An In atom (bonded to 5 O; to 6 O without the defect; 2.14 Å from the defect) at an O vacancy (charge 0; the missing O was bonded to 3 In and 1 Ga; nearest metals In at 1.9 Å, In at 2.1 Å, In at 2.4 Å, Ga at 2.4 Å and Ga at 3.7 Å) in a-In–Ga–Zn–O with cation ratio In:Ga:Zn = 3:2:1 was studied in r²SCAN (remark: not checked against measurements; a learned potential made the glass; it may ionize in a larger cell; with the core hole its sign may differ), where its initial-state In 1s binding-energy shift (relative to its element's mean in the defect-free film) equals 0.08 eV and its initial-state In 1s binding-energy shift (relative to the same atom without the defect) equals 0.29 eV.

An In atom (bonded to 5 O; 3.36 Å from the defect) at interstitial H (charge -1; as H on metal; nearest metals In at 1.7 Å, In at 2.5 Å, In at 3.1 Å, In at 3.3 Å and In at 3.4 Å) in amorphous indium-zinc oxide (5:1 In:Zn) was studied in r²SCAN (remark: not checked against measurements; a learned potential made the glass; usually not the lowest form at this charge; includes a lasting rearrangement of the glass; without the cell's charged background, about 0.2 eV higher per unit of positive charge; with the core hole its sign may differ), where its initial-state In 1s binding-energy shift (relative to its element's mean in the defect-free film) equals -0.10 eV and its initial-state In 1s binding-energy shift (relative to the same atom without the defect) equals -0.02 eV.

An In atom (neighbours O at 2.04, 2.09, 2.09, 2.21 and 2.26 Å; nearest metal Zn at 2.94 Å; 2.78 Å from the defect) at interstitial H (charge +1; as a hydroxyl; nearest metals Zn at 2.3 Å, Zn at 2.4 Å, Zn at 2.5 Å, In at 2.6 Å and Zn at 2.7 Å) in amorphous indium-zinc oxide (1:2 In:Zn) was studied in r²SCAN (remark: not checked against measurements; a learned potential made the glass; includes a lasting rearrangement of the glass; without the cell's charged background, about 0.2 eV higher per unit of positive charge; with the core hole its sign may differ), where its initial-state In 1s binding-energy shift (relative to its element's mean in the defect-free film) equals 0.09 eV and its initial-state In 1s binding-energy shift (relative to the same atom without the defect) equals 0.15 eV.

Within r²SCAN, an In atom (bonded to 6 O; 2.75 Å from the defect) at interstitial H (charge +1; as a hydroxyl; nearest metals In at 2.3 Å, In at 2.6 Å, In at 2.7 Å, In at 2.7 Å and Ga at 3.0 Å) in amorphous indium-gallium oxide (2:1 In:Ga) (remark: not checked against measurements; a learned potential made the glass; without the cell's charged background, about 0.2 eV higher per unit of positive charge; with the core hole its sign may differ) is found to have an initial-state In 1s binding-energy shift (relative to its element's mean in the defect-free film) of 0.39 eV and an initial-state In 1s binding-energy shift (relative to the same atom without the defect) of 0.13 eV.

Within r²SCAN, an In atom (bonded to 5 O; 3.83 Å from the defect) at an O vacancy holding one H (charge +1; as H on metal; the missing O was bonded to 1 In and 2 Zn; nearest metals Zn at 1.8 Å, Zn at 1.9 Å, In at 2.4 Å, In at 3.4 Å and Zn at 3.5 Å) in amorphous In-Zn oxide (In:Zn = 1:1) (remark: not checked against measurements; a learned potential made the glass; without the cell's charged background, about 0.2 eV higher per unit of positive charge; with the core hole its sign may differ) is found to have an initial-state In 1s binding-energy shift (relative to its element's mean in the defect-free film) of -0.09 eV and an initial-state In 1s binding-energy shift (relative to the same atom without the defect) of 0.00 eV.

An In atom (bonded to 6 O; to 5 O without the defect; 3.53 Å from the defect) at an O vacancy (charge 0; the missing O was bonded to 3 In and 1 Zn; nearest metals In at 1.8 Å, In at 2.0 Å, Zn at 2.5 Å, In at 2.7 Å and In at 3.5 Å) in amorphous indium-zinc oxide (1:3 In:Zn) was studied in r²SCAN (remark: not checked against measurements; a learned potential made the glass; it may ionize in a larger cell; with the core hole its sign may differ), where its initial-state In 1s binding-energy shift (relative to its element's mean in the defect-free film) equals -0.10 eV and its initial-state In 1s binding-energy shift (relative to the same atom without the defect) equals 0.01 eV.

An In atom (bonded to 6 O; to 5 O without the defect; 3.65 Å from the defect) at an O vacancy with one H 2.1 Å away (charge -1; as H on metal; the missing O was bonded to 3 Ga; the metals nearest to the vacant site are Ga at 1.7 Å, In at 1.7 Å, Ga at 2.7 Å, Ga at 3.3 Å and Ga at 3.4 Å) in amorphous indium-gallium oxide (1:1 In:Ga) was studied in r²SCAN (remark: not checked against measurements; a learned potential made the glass; metals trap two of the electrons, and in HSE06 such forms are almost never as stable as charge +1; includes a lasting rearrangement of the glass; without the cell's charged background, about 0.2 eV higher per unit of positive charge; with the core hole its sign may differ), where its initial-state In 1s binding-energy shift (relative to its element's mean in the defect-free film) equals -0.18 eV and its initial-state In 1s binding-energy shift (relative to the same atom without the defect) equals -0.33 eV.

Within r²SCAN, an In atom (bonded to 6 O; 2.68 Å from the defect) at interstitial H (charge +1; as a hydroxyl; nearest metals In at 2.5 Å, In at 2.6 Å, In at 2.7 Å, Ga at 2.7 Å and Zn at 3.0 Å) in a-In–Ga–Zn–O with cation ratio In:Ga:Zn = 5:1:6 (remark: not checked against measurements; a learned potential made the glass; without the cell's charged background, about 0.2 eV higher per unit of positive charge; with the core hole its sign may differ) is found to have an initial-state In 1s binding-energy shift (relative to its element's mean in the defect-free film) of -0.23 eV and an initial-state In 1s binding-energy shift (relative to the same atom without the defect) of 0.02 eV.

An In atom (with a share of the trapped electrons; neighbours O at 2.13, 2.15, 2.18 and 2.20 Å; nearest metal In at 2.81 Å; 4.08 Å from the defect) at interstitial H (charge -1; as a hydroxyl; nearest metals In at 2.4 Å, In at 2.5 Å, In at 2.6 Å, Zn at 2.6 Å and In at 2.9 Å) in amorphous indium-zinc oxide (2:1 In:Zn) was studied in r²SCAN (remark: not checked against measurements; a learned potential made the glass; the structure isn't a minimum in HSE06; it may ionize in a larger cell; metals trap two of the electrons, and in HSE06 such forms are almost never as stable as charge +1; includes a lasting rearrangement of the glass; without the cell's charged background, about 0.2 eV higher per unit of positive charge; with the core hole its sign may differ), where its initial-state In 1s binding-energy shift (relative to its element's mean in the defect-free film) equals 0.38 eV and its initial-state In 1s binding-energy shift (relative to the same atom without the defect) equals 0.47 eV.

Within r²SCAN, an In atom (bonded to 6 O; 3.23 Å from the defect) at an O vacancy holding one H (charge -1; as H on metal; the missing O was bonded to 2 Ga; nearest metals Ga at 1.4 Å, Ga at 1.7 Å, Ga at 2.6 Å, In at 2.9 Å and In at 3.5 Å) in amorphous indium-gallium oxide (1:2 In:Ga) (remark: not checked against measurements; a learned potential made the glass; metals trap two of the electrons, and in HSE06 such forms are almost never as stable as charge +1; without the cell's charged background, about 0.2 eV higher per unit of positive charge; with the core hole its sign may differ) is found to have an initial-state In 1s binding-energy shift (relative to its element's mean in the defect-free film) of -0.17 eV and an initial-state In 1s binding-energy shift (relative to the same atom without the defect) of 0.06 eV.

Within r²SCAN, an In atom (bonded to 5 O and 1 H; to 5 O without the defect; 2.01 Å from the defect) at an O vacancy holding one H (charge -1; as H on metal; the missing O was bonded to 1 In and 2 Ga; nearest metals In at 1.8 Å, Ga at 1.8 Å, Ga at 2.4 Å, Zn at 2.8 Å and In at 2.9 Å) in a-In–Ga–Zn–O with cation ratio In:Ga:Zn = 2:3:1 (remark: not checked against measurements; a learned potential made the glass; metals trap two of the electrons, and in HSE06 such forms are almost never as stable as charge +1; without the cell's charged background, about 0.2 eV higher per unit of positive charge; with the core hole its sign may differ) is found to have an initial-state In 1s binding-energy shift (relative to its element's mean in the defect-free film) of 0.12 eV and an initial-state In 1s binding-energy shift (relative to the same atom without the defect) of -0.27 eV.

An In atom (bonded to 5 O; 3.85 Å from the defect) at an O vacancy holding one H (charge -1; as H on metal; the missing O was bonded to 4 In; nearest metals In at 1.7 Å, In at 2.3 Å, In at 2.4 Å, In at 2.7 Å and In at 3.2 Å) in amorphous indium-gallium oxide (3:1 In:Ga) was studied in r²SCAN (remark: not checked against measurements; a learned potential made the glass; it may ionize in a larger cell; metals trap two of the electrons, and in HSE06 such forms are almost never as stable as charge +1; without the cell's charged background, about 0.2 eV higher per unit of positive charge; with the core hole its sign may differ), where its initial-state In 1s binding-energy shift (relative to its element's mean in the defect-free film) equals -0.02 eV and its initial-state In 1s binding-energy shift (relative to the same atom without the defect) equals -0.12 eV.

Within r²SCAN, an In atom (bonded to 6 O; 3.95 Å from the defect) at an O vacancy with one H 2.6 Å away (charge -1; as H on metal; the missing O was bonded to 4 In; the metals nearest to the vacant site are In at 1.8 Å, In at 2.1 Å, In at 2.3 Å, In at 3.0 Å and In at 3.9 Å) in In2O3 (amorphous) (remark: not checked against measurements; a learned potential made the glass; it may ionize in a larger cell; metals trap two of the electrons, and in HSE06 such forms are almost never as stable as charge +1; without the cell's charged background, about 0.2 eV higher per unit of positive charge; with the core hole its sign may differ) is found to have an initial-state In 1s binding-energy shift (relative to its element's mean in the defect-free film) of -0.49 eV and an initial-state In 1s binding-energy shift (relative to the same atom without the defect) of 0.08 eV.

Within r²SCAN, an In atom (neighbours O at 2.01, 2.14, 2.15 and 2.28 Å; H at 1.75 Å; nearest metal Ga at 2.97 Å; 1.75 Å from the defect) at an O vacancy with one H 2.7 Å away (charge -1; as H on metal; the missing O was bonded to 4 In; the metals nearest to the vacant site are In at 1.9 Å, In at 2.3 Å, In at 2.6 Å, In at 2.7 Å and In at 2.8 Å) in a-In–Ga–Zn–O with cation ratio In:Ga:Zn = 3:1:1 (remark: not checked against measurements; a learned potential made the glass; it may ionize in a larger cell; metals trap two of the electrons, and in HSE06 such forms are almost never as stable as charge +1; without the cell's charged background, about 0.2 eV higher per unit of positive charge; with the core hole its sign may differ) is found to have an initial-state In 1s binding-energy shift (relative to its element's mean in the defect-free film) of -0.11 eV and an initial-state In 1s binding-energy shift (relative to the same atom without the defect) of -0.26 eV.

Within r²SCAN, an In atom (bonded to 5 O; 2.76 Å from the defect) at an O vacancy (charge +2; the missing O was bonded to 4 In; nearest metals In at 2.2 Å, In at 2.4 Å, In at 2.7 Å, In at 2.8 Å and In at 3.5 Å) in a-In–Ga–Zn–O with cation ratio In:Ga:Zn = 10:1:1 (remark: not checked against measurements; a learned potential made the glass; without the cell's charged background, about 0.2 eV higher per unit of positive charge; with the core hole its sign may differ) is found to have an initial-state In 1s binding-energy shift (relative to its element's mean in the defect-free film) of 0.65 eV and an initial-state In 1s binding-energy shift (relative to the same atom without the defect) of 0.42 eV.

Within r²SCAN, an In atom (bonded to 6 O; 3.69 Å from the defect) at an O vacancy (charge +2; the missing O was bonded to 3 In and 1 Zn; nearest metals Zn at 2.2 Å, In at 2.4 Å, In at 2.5 Å, In at 2.6 Å and In at 3.0 Å) in amorphous In-Ga-Zn oxide (In:Ga:Zn = 5:1:3) (remark: not checked against measurements; a learned potential made the glass; without the cell's charged background, about 0.2 eV higher per unit of positive charge; with the core hole its sign may differ) is found to have an initial-state In 1s binding-energy shift (relative to its element's mean in the defect-free film) of -0.31 eV and an initial-state In 1s binding-energy shift (relative to the same atom without the defect) of 0.16 eV.

Within r²SCAN, an In atom (bonded to 5 O; to 6 O without the defect; 2.50 Å from the defect) at an O vacancy holding one H (charge +1; as H on metal; the missing O was bonded to 2 In and 1 Zn; nearest metals Zn at 2.0 Å, In at 2.1 Å, In at 2.5 Å, Zn at 2.8 Å and Zn at 3.2 Å) in amorphous indium-zinc oxide (1:5 In:Zn) (remark: not checked against measurements; a learned potential made the glass; without the cell's charged background, about 0.2 eV higher per unit of positive charge; with the core hole its sign may differ) is found to have an initial-state In 1s binding-energy shift (relative to its element's mean in the defect-free film) of 0.06 eV and an initial-state In 1s binding-energy shift (relative to the same atom without the defect) of 0.46 eV.

Within r²SCAN, an In atom (bonded to 5 O; 3.81 Å from the defect) at interstitial H (charge -1; as a hydroxyl; nearest metals In at 2.6 Å, In at 2.6 Å, In at 2.7 Å, Ga at 3.1 Å and In at 3.1 Å) in amorphous In-Ga-Zn oxide (In:Ga:Zn = 4:1:1) (remark: not checked against measurements; a learned potential made the glass; metals trap two of the electrons, and in HSE06 such forms are almost never as stable as charge +1; includes a lasting rearrangement of the glass; without the cell's charged background, about 0.2 eV higher per unit of positive charge; with the core hole its sign may differ) is found to have an initial-state In 1s binding-energy shift (relative to its element's mean in the defect-free film) of 0.15 eV and an initial-state In 1s binding-energy shift (relative to the same atom without the defect) of 0.02 eV.

An In atom (with a share of the trapped electrons; neighbours O at 2.09, 2.18, 2.38 and 2.40 Å; nearest metal Zn at 2.88 Å; 1.54 Å from the defect) at an O vacancy (charge 0; the missing O was bonded to 1 In, 1 Ga and 2 Zn; nearest metals In at 1.5 Å, Zn at 1.8 Å, Ga at 2.0 Å, Zn at 2.5 Å and Ga at 3.6 Å) in a-In–Ga–Zn–O with cation ratio In:Ga:Zn = 1:3:2 was studied in r²SCAN (remark: not checked against measurements; a learned potential made the glass; with the core hole its sign may differ), where its initial-state In 1s binding-energy shift (relative to its element's mean in the defect-free film) equals -0.08 eV and its initial-state In 1s binding-energy shift (relative to the same atom without the defect) equals 0.34 eV.

Within r²SCAN, an In atom (neighbours O at 2.04, 2.09, 2.18, 2.19 and 2.33 Å; nearest metal Zn at 3.15 Å; 2.38 Å from the defect) at an O vacancy (charge +2; the missing O was bonded to 1 In, 1 Ga and 1 Zn; nearest metals Zn at 2.2 Å, In at 2.4 Å, Ga at 2.7 Å, Ga at 3.2 Å and Ga at 3.8 Å) in amorphous In-Ga-Zn oxide (In:Ga:Zn = 1:4:1) (remark: not checked against measurements; a learned potential made the glass; without the cell's charged background, about 0.2 eV higher per unit of positive charge; with the core hole its sign may differ) is found to have an initial-state In 1s binding-energy shift (relative to its element's mean in the defect-free film) of 0.80 eV and an initial-state In 1s binding-energy shift (relative to the same atom without the defect) of 0.78 eV.

An In atom (bonded to 5 O; 2.76 Å from the defect) at interstitial H (charge +1; as a hydroxyl; nearest metals In at 2.7 Å, In at 2.8 Å, Zn at 2.8 Å, Zn at 2.8 Å and Ga at 3.1 Å) in a-In–Ga–Zn–O with cation ratio In:Ga:Zn = 2:1:3 was studied in r²SCAN (remark: not checked against measurements; a learned potential made the glass; includes a lasting rearrangement of the glass; without the cell's charged background, about 0.2 eV higher per unit of positive charge; with the core hole its sign may differ), where its initial-state In 1s binding-energy shift (relative to its element's mean in the defect-free film) equals -0.04 eV and its initial-state In 1s binding-energy shift (relative to the same atom without the defect) equals 0.07 eV.